When the reaction Hf(OiPr)4 → Hf(OiPr)3* + OiPr* (Hf(OiPr)4 = tetraisopropoxohafnium) at a full inhibitor layer of aniline (bound by aniline → C6H6N* + ½ H2; 2.7 per nm²), less one molecule per cell, on bare (110) face of tungsten (1.48 nm² surface unit cell, gas-phase pressure of 10 Pa) is calculated with transition-state theory on rev-vdW-DF2//r2SCAN+rVV10 (remark: not checked against measurements; a lower path may exist; an unconfirmed saddle; with estimated vibrations), the Arrhenius E$_a$ of the reaction from the adsorbed state at 250 °C is 0.14 eV, the log10[k(250 °C)/s⁻¹] for the adsorbed precursor state reacting is 11.7, the log10 of the rate constant of the reverse reaction in s⁻¹ at 250 °C is 12.5 and the base-10 logarithm of the per-site forward rate in s⁻¹ at 250 °C, assuming no reverse reaction is 3.0.